Formula	System	Theory	Remark	Net Ru growth per cycle (300 °C) [atoms/nm²]
ruthenium thermal ALD on the Ru(10-15) surface by alternating Ru(TMM)(CO)3 and HCOOH pulses	doses: 10 Pa for 2 s then 100 Pa for 10 s, with 5 s purges, tmm: trimethylenemethane	a mean-field microkinetic model on rev-vdW-DF2 (worse than guessing on published processes)	this model missed its lab check; every site acts as a step edge in the model; the precursor already loosens a ligand as it lands; the model has no sink for the precursor's carbon, so any that stays limits growth; no growth of Ru, with solid C favoured; that may be false, as this functional puts deposition too far uphill; a gap in growth may be false, as a full layer can jam in the model	0.011